Ba₂CuZnGa₂ [P-6m2, no. 187] by PET-OMAD-S (machine-learned potential) -> volume per atom 27 Å^3/atom